Computed values

revTPSS predicts that ordered AlP₀.₂As₀.₈ [R3m, no. 160] (biaxial ε_∥ = +1%, (0001) plane) has a volume of 22.8 Å³/atom.
HSE gives YSc₄InN₆ [C2/m, no. 12] (biaxial ε_∥ = +2.4%, (001) plane) a calculated E_gap of 1.72 eV.
GGA-PBE predicts that ordered IrPtGe₀.₅Si₁.₅ [Pm, no. 6] (biaxial ε_∥ = -1%, (001) plane) has a DOS near E_F (about ±0.2 eV) of 0.152 states/eV per atom, a strain energy per atom of 3.203 meV atom⁻¹ and a mean in-plane stress (negative in compression) of -3.324 GPa.
r²SCAN+D3(BJ) predicts that TiPt₃Se₈ [C2/m, no. 12] ((100) plane strained biaxially by +2.4%, remaining dimensions unchanged) has an average nearest-neighbor distance ⟨d_NN⟩ of 2.539 angstrom, a d_min(Ti–first shell) of 2.595 angstrom and a maximum first-shell bond length around titanium of 2.604 angstrom.
In experiments on Ni (Fm-3m), the saturation moment per atom is 0.6 μB (bulk value). revTPSS gives hexagonal close-packed Ni (ferromagnetic (112̄0) planes stacked antiferromagnetically) a total magnetic moment per atom of 0.00 μ_B/atom.
MACE-MPA-0 (machine-learned potential) gives Fe₃CoNi [R3m, no. 160] a volume of 11.7 Å³/atom.
GGA-PBEsol predicts that CoIrTi2CuAl5 [Pm] has a formation energy of -0.49 eV atom⁻¹.
GGA-PBE predicts that Sr₂TiSnO₆ [I4/m, no. 87] (in the Sr₂HfSnO₆ lattice) has a static dielectric constant ε_0 of 68.5.
r²SCAN+rVV10 gives HfPtS₄ [P2/m, no. 10] (biaxial ε_∥ = -2.4%, (100) plane) a volume of 20.0 Å³/atom.
GGA-PBE gives Ca2FeVO6 [P4/mmm] a formation energy of -2.38 eV atom⁻¹.
In the lab, unstrained ZrAl3 (tetragonal, I4/mmm) shows a band gap of 0 eV (a metal, no gap). GGA-PBEsol predicts that D023 ZrAl3 [I4/mmm] (+1% biaxial strain in the (001) plane) has a calculated E_gap of 0.00 eV.
GGA-PBEsol predicts that AgAuSn₈ [C222, no. 21] has a min. optical phonon freq. at Γ (imag. as negative) of 24.77 cm⁻¹.
PET-MAD-S 1.6 (machine-learned potential) predicts that ordered In₀.₅Ga₀.₅P₀.₅Sb₀.₂₅As₀.₂₅ [P1, no. 1] has a polycrystalline longitudinal sound velocity of 4.505 km s⁻¹, a transverse elastic wave velocity in the polycrystal of 2.524 km s⁻¹ and a Debye temperature (elastic) of 283.7 K.
GGA-PBEsol predicts that a sheet of VSeTe (+3% uniaxial strain along a shortest lattice vector, other dimensions held) has a maximum atom-resolved spin moment of 1.032 μB.
TASK gives monoclinic K₂SnCl₆ (biaxial ε_∥ = +1.6%, (010) plane) (remark: doubtful) a directionally averaged hole effective mass (harmonic mean) of 3.063 m_e.
CHGNet 0.3.0 (machine-learned potential) predicts that BaMgVO₄ [I4mm, no. 107] has a min. optical phonon freq. at Γ (imag. as negative) of 61.38 cm⁻¹.